Q: What does HSE give for the (1 0 0) facet of orthorhombic Bi3SbS6 in Cmc2_1 (10.9 Å slab) (remark: doubtful: the cells may differ in a second way, such as a distortion that only some of them made, so their differences needn't come from the stated change)?
A: The ionization potential (IP) is 5.67 eV.

Task: estimate the mBEEF result for the (010) surface of AuGaTe3 in P-1 (12.8 Å film).
Answer: E_vac − E_CBM 4.77 eV

Task: estimate the r²SCAN+SOC result for the Si_Ga defect in tetragonal MgZrGa2 in P4/mmm (substitution level 1/16).
Answer: near-Fermi-level density of states (DOS, window half-width ≈ 0.4 eV) 0.317 states/eV per atom

Q: What does MEAM (force field) give for the (11-20) facet of rhombohedral Ni3Cu in R-3m (3.7 Å slab)?
A: The γ_surf is 1.79 J m-2.

Task: estimate the HSE result for BaAg4Zn4 in I4/m.
Answer: computed band-gap energy 0.00 eV

Task: estimate the GGA-PBEsol result for Nb4Co3RuAl2 in C2.
Answer: E_form -0.24 eV per atom

Q: What does r²SCAN+D3(BJ) give for monoclinic InSb3SeSTe4 in Pm?
A: The hole effective mass (harmonic mean over directions) is 0.223 m₀ and the energy relative to the composition-weighted average of InSb3S2Te4 and InSb3Se2Te4 in their Pm forms is 1.874 meV/atom.

Task: estimate the r²SCAN+SOC result for the (1 1 0) facet of tetragonal Ti3Se in I-4 (14.2 Å slab).
Answer: computed band-gap energy 0.00 eV

Q: What does r²SCAN+rVV10+SOC give for a two-dimensional crystal of rhombohedral Li2TeI6 in R-3 (2L)?
A: The E_vac − E_CBM is 4.62 eV.

Task: estimate the HSE result for the (1 1 0) facet of rutile-type silica (8.9 Å slab).
Answer: ionization potential (IP) 8.96 eV
When SiO2 (amorphous) is measured, the ionisation energy is 9.4 eV.

Q: What does r²SCAN give for the neutral P_In defect (site 2 of 2) in monoclinic ordered In0.75Al0.25P0.5As0.5 in C2 (supercell of 32 atoms) (remark: doubtful)?
A: The total spin magnetic moment of the cell is 0.222 Bohr magnetons and the largest atomic spin magnetic moment is 0.029 Bohr magnetons.

Q: What does PBEsol+DMFT give for monoclinic Nb3VN5 in Cm?
A: The highest long-lived on-site d-electron moment in the paramagnetic (PM) phase is 0.589 Bohr magnetons, the maximum equal-time d-shell moment is 1.797 Bohr magnetons and the quasiparticle mass renormalization is 1.536.

Q: What does HSE give for Fr2Li2ZnHgSe4 in C222 (remark: doubtful: it includes the strain energy of another functional's geometry)?
A: The energy relative to the composition-weighted average of FrLiHgSe2 and FrLiZnSe2 in their I-4m2 forms is -5.218 meV/atom.

Task: estimate the vdW-DF3-opt2 result for the Zn_Ti defect in L12 TiPt3 (substitution level 1/8) (remark: doubtful: it includes the strain energy of another functional's geometry).
Answer: substitution energy E_sub 1.14 eV

Task: estimate the r²SCAN result for BaCdTiSe4 in P21/m.
Answer: average volume per atom 29.4 Å³ per atom

Task: estimate the LDA result for the (1 0 0) facet of tetragonal Sc2Ti2Sn2O in I4/mmm (6.2 Å slab).
Answer: near-Fermi-level density of states (DOS, window half-width ≈ 0.2 eV) 1.275 states/eV per atom